[LDA] Y2Co4Si3P (P4mm, #99), neutral H interstitial (H_i), 40-atom cell, from the pure elements (remark: doubtful: it includes the strain energy of another functional's geometry): E_form = -0.04 eV
[PBEsol] Ge4SSeTe2 (R3m, #160), neutral Ge-on-S antisite (GeS), 32-atom cell, from the pure elements: E_form = 1.39 eV
[PBEsol] InAl3As2Sb2 (P-4m2, #115), neutral As-site vacancy (VAs), 32-atom cell, from the pure elements: E_form = 2.93 eV
[vdW-DF-cx] Sn2Pt2S3Se5 (P3m1, #156), neutral Sn-site vacancy (VSn) (site 2 of 2), 48-atom cell, from the pure elements (remark: doubtful: it includes the strain energy of another functional's geometry): E_form = 3.98 eV
[PET-MAD-S 1.6 (machine-learned potential)] Ta2Mo3CrC6 (P3m1, #156), neutral interstitial C (C_i), 48-atom cell, from the pure elements: E_form = -0.07 eV
[PBEsol] Be2Zn3SSe4 (Cm, #8), neutral interstitial S (S_i), 30-atom cell, from the pure elements: E_form = 1.33 eV
[PBEsol] Ba2Ti5O9 (P4/mmm), neutral Ba vacancy, 32-atom cell, from the pure elements: E_form = 4.70 eV
[OFR2] SrPd2Al (P63/mmc, #194), neutral Al-site vacancy (VAl), 32-atom cell, from the pure elements (remark: doubtful: it includes the strain energy of another functional's geometry): E_form = 2.60 eV
[r²SCAN] MgAu6In (P-6m2, #187), neutral N interstitial (N_i), 24-atom cell, from the pure elements (remark: doubtful): E_form = 2.42 eV
[PBEsol] KHg2AlS4 (I222, #23), neutral interstitial K (K_i), 32-atom cell, from the pure elements: E_form = -0.42 eV
[HSE06] ScIn3S6 (P21/m, #11), neutral S-site vacancy (VS) (site 1 of 6), 40-atom cell, from the pure elements (remark: doubtful: it includes the strain energy of another functional's geometry): E_form = 1.76 eV
[r2SCAN+D3(BJ)] Ba2Au3Ge (Pmm2, #25), neutral Ba-site vacancy (VBa) (next to 8 Au and 4 Ge), 24-atom cell, from the pure elements: E_form = 3.42 eV